C₇H₇N₃O₂ (space group Pc) by r2SCAN+rVV10 shifted to the HSE06 gap => refractive index at long wavelengths 2.24, electronic permittivity 5.01, refractive index at 589 nm 3.65, birefringence at long wavelengths 1.073, birefringence at 589 nm 3.169, onset of direct absorption at 1 per μm 2.15 eV